According to LC-ωPBE-D3(BJ)/SMD//B3LYP-D4, the aqueous-phase reaction between H2O2 and Ga(NH2)2(NH3)(NHGa(NH2)2(NH3)) producing Ga(NH2)2(NH3)(OOH) and Ga(NH2)3(NH3) (1 M undissociated species in pure water, implicit solvent only) (remark: checked against only a few measurements) has a Gibbs free energy change for the reaction at 25 °C of -13.1 kJ mol⁻¹.

At the ωB97M-V/C-PCM//B3LYP-D4 level, the aqueous-phase reaction between H2O and Hf(OH)3(OHfF2(OH)) producing HfF2(OH)2 and Hf(OH)4 (1 M undissociated species in pure water, implicit solvent only) (remark: checked against only a few measurements) shows a Gibbs free energy change for the reaction at 25 °C of -0.6 kJ mol⁻¹.

At the ωB97M-V/SMD//B3LYP-D4 level, Si(OCH3)(OSiH3)3 + H3PO4 = Si(OCH3)(OSiH3)2(OP(O)(OH)2) + SiH3(OH) (aqueous, forward reaction) (1 M undissociated species in pure water, implicit solvent only) (remark: checked against only a few measurements) shows a Gibbs free energy change for the reaction at 25 °C of 6.9 kJ mol⁻¹ and an electronic energy of reaction of 0.7 kJ mol⁻¹.

At the ωB97M-V/SMD//B3LYP-D4 level, the process H2O + GeF(OH)(GeH3)2 → GeH4 + GeF(OH)2(GeH3) in the aqueous phase (1 M undissociated species in pure water, implicit solvent only) (remark: checked against only a few measurements) shows a Gibbs free energy change for the reaction at 25 °C of -24.2 kJ mol⁻¹ and an electronic energy of reaction of -6.3 kJ mol⁻¹.

According to ωB97M-V/C-PCM//B3LYP-D4, the aqueous reaction H2O2 + Si(OH)3(Si(OH)3) → H2O + Si(OH)3(OSi(OH)3) (1 M undissociated species in pure water, implicit solvent only) (remark: checked against only a few measurements) has a Gibbs free energy change for the reaction at 25 °C of -591.5 kJ mol⁻¹.

According to DLPNO-CCSD(T)/CBS//B3LYP-D4 plus ωB97M-V/SMD solvation, the process CH3C(O)OOH + Si(OH)3(SiH2F) → CH3COOH + Si(OH)3(OSiH2F) in the aqueous phase (1 M undissociated species in pure water, implicit solvent only) (remark: checked against only a few measurements) has a Gibbs free energy change for the reaction at 25 °C of -594.5 kJ mol⁻¹.

At the DLPNO-CCSD(T)/CBS//B3LYP-D4 plus ωB97M-V/SMD solvation level, the aqueous reaction HCl + Zr(OH)3(OZrF2(OH)) → ZrF2Cl(OH) + Zr(OH)4 (undissociated molecules at 1 mol/L in pure water, no explicit solvent) (remark: checked against only a few measurements) shows a Gibbs free energy change for the reaction at 25 °C of -13.9 kJ mol⁻¹.

According to r2SCAN-D4/SMD//B3LYP-D4, the process SiF3(CH2SiH3) + H2O2 → SiF3(OCH2SiH3) + H2O in the aqueous phase (1 M undissociated species in pure water, implicit solvent only) (remark: checked against only a few measurements) has a Gibbs free energy change for the reaction at 25 °C of -286.9 kJ mol⁻¹.

At the DLPNO-CCSD(T)/CBS//B3LYP-D4 plus ωB97M-V/SMD solvation level, the process SiH2(NH2)(SiH3) + H2O2 → SiH2(NH2)(OSiH3) + H2O in the aqueous phase (1 M undissociated species in pure water, implicit solvent only) (remark: checked against only a few measurements) shows a Gibbs free energy change for the reaction at 25 °C of -543.8 kJ mol⁻¹.

At the r2SCAN-D4/SMD//B3LYP-D4 level, H3PO4 + Ge(OH)(GeH3)2(OGeH3) = P(O)(OH)2(OGe(OH)(GeH3)2) + GeH3(OH) (aqueous, forward reaction) (1 M undissociated species in pure water, implicit solvent only) (remark: checked against only a few measurements) shows a Gibbs free energy change for the reaction at 25 °C of -16.5 kJ mol⁻¹.

According to PBE0-D3(BJ)/SMD//B3LYP-D4, the conversion of In(OH)2(NHInF2(H2O))(H2O) into In(OH)2(NH2)(H2O) and InF3(H2O) by reaction with HF in water (1 M undissociated species in pure water, implicit solvent only) (remark: checked against only a few measurements; the continuum hydrates HF too weakly) has a Gibbs free energy change for the reaction at 25 °C of -13.8 kJ mol⁻¹.